Compound, Symmetry, Case, Functional, DOS within ~0.2 eV of E_F [states/eV per atom]
CaScSe2 (100), #129, 6.0 Å thick, r²SCAN+rVV10, 0.549